[r²SCAN] BaTaO3 [Pm-3m], (211) surface: surface energy γ = 1.31 J m⁻²
[r2SCAN+rVV10] RbHg3Cd3GeAs3S12 [R3], (10-11) surface plane: surface energy γ = 0.50 J m⁻²
[r²SCAN] NaGdMnTiO6 [Pc], (100) surface plane: surface energy γ = 1.34 J m⁻²
[r²SCAN] BaPt2Au [R-3m], (0001) surface plane: surface energy γ = 0.84 J m⁻²
[r2SCAN+U] Bi2FeGaO6 [R3], (0001) surface (remark: may be polar): surface energy γ = 1.01 J m⁻²
[r²SCAN] NF3 [P63mc], (10-10) surface: surface energy γ = 0.02 J m⁻²
[PBEsol] Ir2Ga2Si [P-3m1], (01-12) surface plane: surface energy γ = 1.51 J m⁻²
[r2SCAN+D4] hexagonal Sb2Te [P-3m1], (0001) surface: surface energy γ = 0.17 J m⁻²